DFT results

r2SCAN predicts that an O vacancy with added 2 H near the interface of SiO2 on GaN(1-100) (0.7 Å into the amorphous SiO2 from interface 1) (remark: one site in one model; not checked against measurements) has a binding energy (positive if bound) relative to 2 separate atoms of interstitial H 4.6 Å into the amorphous SiO2 (Fermi level at the CBM of GaN) of 1.24 eV.